Simulation summary

compound & system & functional & remark & result \\
\hline
As_2O≡Ga• near Al$_{2}$O$_{3}$ on cation-terminated In$_{0.5}$Ga$_{0.5}$As(001) & 0.5 Å into the In0.5Ga0.5As from interface 1, the upper cation-terminated (001) face of In0.5Ga0.5As against Al2O3, total charge 0, reaction: Ga-H + H′2 → Ga-H′ + HH′ & HSE06 + transition-state theory with a kT/h prefactor & one path at one site in one model; not checked against measurements & log10(k$_{f}$/s⁻¹) with zero-point energy correction at 125 °C -3.8; log10(k$_{f}$/s⁻¹) with zero-point energy correction at 400 °C 3.3; log10 k_−1 (k_−1 in s⁻¹, reverse step, ZPE-corrected) at 125 °C -2.9; log10 k_−1 (k_−1 in s⁻¹, reverse step, ZPE-corrected) at 400 °C 3.8 \\
ordinary Si-O bond near the interface of SiO$_{2}$ with Si(001) & 0.7 Å into the amorphous SiO2 from interface 1, total charge 0, reaction: among the atoms of Si-O + HF, a step that breaks F-H and forms Si-F and O-H & r2SCAN+rVV10 + transition-state theory with a kT/h prefactor & one path at one site in one model; a more direct path may be much lower; the reactants have a lower arrangement; not checked against measurements & log10(k$_{f}$/s⁻¹) with zero-point energy correction at 125 °C 2.4; log10(k$_{f}$/s⁻¹) with zero-point energy correction at 400 °C 6.9 \\
a Ga dangling bond (backed by three N) near the interface of SiO2 on GaN(1-100) & 0.7 Å into the GaN from interface 2, total charge 0, reaction: Ga• + HF → Ga-F + H & RPBE + transition-state theory with a kT/h prefactor & one path at one site in one model; an end point may not be fully relaxed; more than one step, with one saddle converged; not checked against measurements & log10(k$_{f}$/s⁻¹) with zero-point energy correction at 125 °C -4.0; log10(k$_{f}$/s⁻¹) with zero-point energy correction at 400 °C 3.1; log10 k_−1 (k_−1 in s⁻¹, reverse step, ZPE-corrected) at 125 °C 8.2; log10 k_−1 (k_−1 in s⁻¹, reverse step, ZPE-corrected) at 400 °C 10.3 \\
Ge dangling bond with three Ge back-bonds in the near-interface region of Ge(001) covered by GeO$_{2}$ & 1.5 Å into the Ge from interface 2, total charge 0, reaction: Ge• + HF → Ge-F + H & LC-ωPBE + transition-state theory with a kT/h prefactor & one path at one site in one model; the released atom ends up bonded, not free; not checked against measurements & log10(k$_{f}$/s⁻¹) with zero-point energy correction at 125 °C -9.0; log10(k$_{f}$/s⁻¹) with zero-point energy correction at 400 °C 0.2; log10 k_−1 (k_−1 in s⁻¹, reverse step, ZPE-corrected) at 125 °C 3.2; log10 k_−1 (k_−1 in s⁻¹, reverse step, ZPE-corrected) at 400 °C 7.4 \\
regular O atom near the interface of SiO2 on Si0.75Ge0.25(001) strained to Si & 0.2 Å into the Si0.75Ge0.25 from interface 2, total charge +1, reaction: H in a bond of the channel → H on the interface's O & HSE06 + transition-state theory with a kT/h prefactor & one path at one site in one model; more than one step, with one saddle converged; not checked against measurements & log10(k$_{f}$/s⁻¹) with zero-point energy correction at 125 °C -5.8; log10(k$_{f}$/s⁻¹) with zero-point energy correction at 400 °C 2.1; log10 k_−1 (k_−1 in s⁻¹, reverse step, ZPE-corrected) at 125 °C -5.1; log10 k_−1 (k_−1 in s⁻¹, reverse step, ZPE-corrected) at 400 °C 2.5 \\
V_O defect in the interface region of a-HfO$_{2}$ on a-SiO$_{2}$, interface model 2 & 1.2 Å into the amorphous SiO2 from interface 1, total charge 0, reaction: Si-Si + HF → Si-F + H-Si & r2SCAN+rVV10 + transition-state theory with a kT/h prefactor & one path at one site in one model; an end point may not be fully relaxed; may include a change elsewhere in the stack; the reactants have a lower arrangement; not checked against measurements & log10(k$_{f}$/s⁻¹) with zero-point energy correction at 125 °C -5.2; log10(k$_{f}$/s⁻¹) with zero-point energy correction at 400 °C 2.4 \\